First-principles data

| crystal | space group | theory | V/N [Å³ per atom] |
|---|---|---|---|
| HfGe2N4 | P63/mmc | r2SCAN | 12.7 |